crystal; system; theory; remark; net Ir growth per cycle (200 °C) [atoms/nm²]
thermal ALD of Ir on Ir(111) using Ir(acac)(CO)2 and B2H6; doses: 10 Pa for 2 s then 100 Pa for 10 s, with 5 s purges, acac: acetylacetonate; a mean-field microkinetic model on optB88-vdW//rev-vdW-DF2 (worse than guessing on published processes); "this model missed its lab check; the model has no sink for the precursor's carbon, so any that stays limits growth; saturation is unsure, as dense layers rebuild the surface; no growth of Ir, with solid B favoured; that may be false, as this functional puts deposition too far uphill"; 0.00